First-principles data

compound & space group & method & remark & calculated band-gap energy [eV] \\
\hline
BaRe$_2$O$_6$ & Pbam, #55 & DFT (r2SCAN) & - & 0.00 \\
NdNiSb2 & P4/nmm & DFT (r2SCAN) & 4f levels left out & 0.00 \\
Nb$_3$ZnH & P4$_2$/mmc, #131 & DFT (r2SCAN) & - & 0.00 \\
Hg$_3$IrO$_6$ & R-3, #148 & hybrid DFT (HSE06) & - & 1.09 \\